First-principles data

| compound | case | method | ionization potential [eV] |
|---|---|---|---|
| BiSbTe3 | sheet | RPBE+D3 | 5.09 |